EuNpO$_{4}$ in R$\bar{3}$m
functional: r2SCAN+U
mean atoms-in-molecules (AIM) charge on Eu: 2.09 e
mean atoms-in-molecules (AIM) charge on Np: 2.74 e
mean atoms-in-molecules (AIM) charge on O: -1.21 e

Hf2MoGa in P4/mmm
functional: r2SCAN
mean atoms-in-molecules (AIM) charge on Hf: 1.15 e
mean atoms-in-molecules (AIM) charge on Mo: -1.09 e
mean atoms-in-molecules (AIM) charge on Ga: -1.20 e

MgCd$_{2}$TeO$_{6}$ in P2$_{1}$/c
functional: r2SCAN
mean atoms-in-molecules (AIM) charge on Mg: 1.78 e
mean atoms-in-molecules (AIM) charge on Cd: 1.35 e
mean atoms-in-molecules (AIM) charge on Te: 3.43 e
mean atoms-in-molecules (AIM) charge on O: -1.32 e

Sc$_{2}$CoCuSn$_{2}$ in P3m1
functional: r2SCAN
mean atoms-in-molecules (AIM) charge on Sc: 1.52 e
mean atoms-in-molecules (AIM) charge on Co: -0.66 e
mean atoms-in-molecules (AIM) charge on Cu: -0.68 e
mean atoms-in-molecules (AIM) charge on Sn: -0.85 e